| Crystal | System | Method | Remark | Result |
|---|---|---|---|---|
| interfacial Ti replacing Ni in the CSL-matched interface of bcc Ta(110) with NiAl(110) | one solute per 0.70 nm² of interface, lattice-matched at 2:3 surface cells with a 0° twist, mismatch strain of 0.1% and 0.1% taken up by Ta | RPBE | the same calculation in r2SCAN missed its lab check; an idealized interface, with no sites tried inside the Ta; the conductor would break within itself first | Rice-Wang strengthening energy per solute atom (positive = strengthening, negative = embrittling), solute remaining on the Ta surface 0.74 eV |
| Si at the fcc Al Σ19(331)[1-10] symmetric tilt grain boundary | 1 solute atom per 0.87 nm² | r2SCAN | only its sign was checked against measurements | Rice-Wang embrittlement energy per solute atom, signed negative for embrittlers and positive for cohesion enhancers, solute not redistributed after cleavage 0.06 eV; segregation-induced change in ideal work of fracture per unit area, solute staying at its as-cleaved site 0.01 J/m2 |
| Rh at the Σ19 (116)[1-10] symmetric tilt grain boundary in bcc Mo | 1 solute atom per 0.61 nm² | PBEsol | only its sign in r2SCAN was checked against measurements | change in Griffith work of interfacial separation per solute atom (Rice-Wang, negative if embrittling), solute at the energetically preferred site on either fracture surface -0.09 eV |
| Zr segregant at the Ti-terminated Mo(110)/TiN(111) coincidence interface | 1 solute per 0.98 nm², 14:13 surface unit cell match, twist angle 0.8°, TiN strain 0.2% and -2.7% | RPBE | the same calculation in r2SCAN missed its lab check; an idealized interface, with no sites tried inside the TiN | Rice-Wang strengthening energy per solute atom (positive = strengthening, negative = embrittling), solute remaining on the Mo surface -1.06 eV |
| S_Ir substitutional defect at the coincidence-site interface of IrAl(110) and Ta-terminated WC-structured TaN(0001) | 1 solute per 1.14 nm², 9:16 surface unit cell match, twist angle 5.9°, TaN strain -0.4% and -4.2% | RPBE | the same calculation in r2SCAN missed its lab check; an idealized interface, with no sites tried inside the TaN; the conductor would break within itself first | solute-induced change in the work of separation per solute atom in the Rice-Wang model, solute on the IrAl side after fracture (negative = embrittling) -1.51 eV |
| Ti substituting for Ru at the coincidence interface of RuAl(110) with Si-terminated 3C-SiC(111) | one solute atom per 1.64 nm², matched at 13:20 surface cells, rotated by 16.1°, SiC strained by 0.8% and -1.3% | RPBE | the same calculation in r2SCAN missed its lab check; an idealized interface, with no sites tried inside the SiC; includes a transfer of charge that parted faces wouldn't have | solute-induced change in the work of separation per solute atom in the Rice-Wang model, solute on the SiC side after fracture (negative = embrittling) 0.66 eV |
| In at the Σ5 (001) twist grain boundary in fcc Rh | 1 solute atom per 0.72 nm² | RPBE | only its sign in r2SCAN was checked against measurements | change in Griffith work of interfacial separation per solute atom (Rice-Wang, negative if embrittling), solute at the energetically preferred site on either fracture surface -0.70 eV |
| Mn-for-Co substitution at the coincidence-site-lattice interface of CoSi2(111) (Si-terminated) and TaN(0001) (WC-type, Ta-terminated) | 1 solute per 0.86 nm², 7:12 surface unit cell match, twist angle 10.9°, TaN strain -2.2% and -2.2% | RPBE | the same calculation in r2SCAN missed its lab check; an idealized interface, with no sites tried inside the TaN; the conductor would break within itself first | solute-induced change in the work of separation per solute atom in the Rice-Wang model, solute on the TaN side after fracture (negative = embrittling) 1.40 eV |
| Ni in hcp Ru at the symmetric tilt grain boundary with boundary plane (11-23) and rotation axis [1-100] | 1 solute atom per 0.83 nm² | PBEsol | only its sign in r2SCAN was checked against measurements | Rice-Wang embrittlement energy per solute atom, signed negative for embrittlers and positive for cohesion enhancers, solute not redistributed after cleavage -0.42 eV |
| Ge at the Ir(111)/TiN(111) coincidence interface with Ti-terminated TiN | 1 solute per 1.02 nm², 16:13 surface unit cell match, twist angle 13.9°, TiN strain 0.8% and 0.8% | PBEsol | the same calculation in r2SCAN missed its lab check; an idealized interface, with no sites tried inside the TiN; the conductor would break within itself first | solute-induced change in the work of separation per solute atom in the Rice-Wang model, solute on the TiN side after fracture (negative = embrittling) -1.00 eV |
| interstitial H at the coincidence interface of Al-terminated θ-CuAl2(001) with N-terminated WC-type TaN(0001) | one solute atom per 1.08 nm², matched at 3:15 surface cells, rotated by 15°, TaN strained by 0.1% and -3.7% | r2SCAN | this method missed its lab check; an idealized interface, with no sites tried inside the TaN; the fracture surfaces are metastable; the conductor would break within itself first | solute-induced change in the work of separation per solute atom in the Rice-Wang model, solute on the TaN side after fracture (negative = embrittling) -1.10 eV; ΔW_sep/A, solute on the TaN fracture surface -0.16 J/m2 |
| Ti at the coincidence boundary between Cu (111) and W (110) | one solute per 1.11 nm² of interface, lattice-matched at 10:8 surface cells with a 5.3° twist, mismatch strain of -0.3% and -2.3% taken up by W | PBEsol | the same calculation in r2SCAN missed its lab check; an idealized interface, with no sites tried inside the W; the conductor would break within itself first | Rice-Wang strengthening energy per solute atom (positive = strengthening, negative = embrittling), solute remaining on the W surface 0.45 eV |
| F in the W Σ17 (530)[001] symmetric tilt GB (bcc) | 1 solute atom per 0.88 nm² | r2SCAN | only its sign was checked against measurements; a lower, rearranged form isn't counted | change in Griffith work of interfacial separation per solute atom (Rice-Wang, negative if embrittling), solute at the energetically preferred site on either fracture surface -4.00 eV; change in the Griffith work of interfacial separation due to the solute (most stable site on either fracture surface) -0.73 J/m2 |
| substitutional W on Al sites at the Al3Sc(111)/O-terminated α-quartz SiO2(0001) coincidence interface | 1 solute per 0.87 nm², 3:4 surface unit cell match, twist angle 30°, SiO2 strain 1.7% and 1.7% | r2SCAN | this method missed its lab check; an idealized interface, with no sites tried inside the SiO2; the partner has distorted; a lower structure may exist; the conductor would break within itself first; the fracture surfaces are metastable; the bare oxygen-rich face may have a lower form | solute-induced change in the work of separation per solute atom in the Rice-Wang model, solute on the Al3Sc side after fracture (negative = embrittling) 0.24 eV; ΔW_sep/A, solute on the Al3Sc fracture surface 0.04 J/m2 |
| P at the Σ13 (320)[001] STGB in fcc Cu | 1 solute atom per 0.69 nm² | PBEsol | only its sign in r2SCAN was checked against measurements | change in Griffith work of interfacial separation per solute atom (Rice-Wang, negative if embrittling), solute at the energetically preferred site on either fracture surface -0.64 eV |
| Mo at the Ir(111)/3C-SiC(111) coincidence interface with Si-terminated SiC | 1 solute per 0.77 nm², 4:3 surface unit cell match, twist angle 30°, SiC strain 1.9% and 1.9% | RPBE | the same calculation in r2SCAN missed its lab check; an idealized interface, with no sites tried inside the SiC; the conductor would break within itself first | Rice-Wang strengthening energy per solute atom (positive = strengthening, negative = embrittling), solute remaining on the Ir surface -0.26 eV |
| Ti at a Si site of the [001] Σ5 (310) symmetric tilt grain boundary in C1 (CaF2-type) CoSi2 | 1 solute atom per 0.89 nm² | PBEsol | not checked against measurements; the fracture surfaces are metastable | change in Griffith work of interfacial separation per solute atom (Rice-Wang, negative if embrittling), solute at the energetically preferred site on either fracture surface -0.03 eV |
| Ti substituting for Ni at the Σ11 (113)[1-10] symmetric tilt grain boundary in fluorite NiSi2 | one solute atom per 0.72 nm² | PBEsol | not checked against measurements; the cut leaves faces that lie above the crystal's plain ones | change in Griffith work of interfacial separation per solute atom (Rice-Wang, negative if embrittling), solute at the energetically preferred site on either fracture surface -0.48 eV |
| boron at the (0001)/(0001) ruthenium–titanium coincidence interface | one solute per 1.01 nm² of interface, lattice-matched at 16:13 surface cells with a 13.9° twist, mismatch strain of 2.2% and 2.2% taken up by Ti | r2SCAN | this method missed its lab check; an idealized interface, with no sites tried inside the Ti; the conductor would break within itself first | Rice-Wang strengthening energy per solute atom (positive = strengthening, negative = embrittling), solute remaining on the Ru surface 0.34 eV; ΔW_sep per unit area, solute staying with the Ru slab on separation 0.05 J/m2 |
| B on the Si site at the coincidence interface between tetragonal MoSi2(110) and N-terminated TaN(0001) in the WC structure | 1 solute per 0.71 nm², 4:9 surface unit cell match, twist angle 0.1°, TaN strain 2.8% and 2.5% | r2SCAN | this method missed its lab check; an idealized interface, with no sites tried inside the TaN; the host has moments that may be an artifact; the fracture surfaces are metastable | solute-induced change in the work of separation per solute atom in the Rice-Wang model, solute on the TaN side after fracture (negative = embrittling) -0.26 eV; ΔW_sep/A, solute on the TaN fracture surface -0.06 J/m2 |
| Pt at the Cu(111)/3C-SiC(111) coincidence interface with Si-terminated SiC | 1 solute per 0.72 nm², 13:9 surface unit cell match, twist angle 13.9°, SiC strain -1.4% and -1.4% | RPBE | the same calculation in r2SCAN missed its lab check; an idealized interface, with no sites tried inside the SiC; the conductor would break within itself first; includes a transfer of charge that parted faces wouldn't have | solute-induced change in the work of separation per solute atom in the Rice-Wang model, solute on the SiC side after fracture (negative = embrittling) -0.37 eV |
| Si substituting for Al at the coincidence interface of Al-terminated θ-CuAl2(001) with Ti(0001) | one solute per 1.08 nm² of interface, lattice-matched at 3:15 surface cells with a 15° twist, mismatch strain of 0.1% and -3.6% taken up by Ti | r2SCAN | this method missed its lab check; an idealized interface, with no sites tried inside the Ti; the partner has distorted; may depend strongly on the coverage; the host has moments that may be an artifact; the interface was relaxed in a higher electronic state; the fracture surfaces are metastable; the conductor would break within itself first | solute-induced change in the work of separation per solute atom in the Rice-Wang model, solute on the CuAl2 side after fracture (negative = embrittling) 0.54 eV; ΔW_sep/A, solute on the CuAl2 fracture surface 0.08 J/m2 |
| phosphorus at the coincidence-lattice interface between Ru(0001) and the N-terminated (000-1) face of wurtzite-structure AlN | 1 solute per 0.76 nm², 4:3 surface unit cell match, twist angle 30°, AlN strain 0.5% and 0.5% | RPBE | the same calculation in r2SCAN missed its lab check; an idealized interface, with no sites tried inside the AlN | Rice-Wang strengthening energy per solute atom (positive = strengthening, negative = embrittling), solute remaining on the Ru surface -0.76 eV |
| Zn_Rh at the Σ3 (111)[1-10] STGB in CsCl-type RhAl | 1 solute atom per 0.61 nm² | r2SCAN | not checked against measurements; the fracture surfaces are metastable | Rice-Wang embrittlement energy per solute atom, signed negative for embrittlers and positive for cohesion enhancers, solute not redistributed after cleavage -0.86 eV; segregation-induced change in ideal work of fracture per unit area, solute staying at its as-cleaved site -0.22 J/m2; segregation energy at the free surface without solute redistribution after cleavage, zero at a substitutional site in bulk RhAl (negative = segregates) -2.18 eV |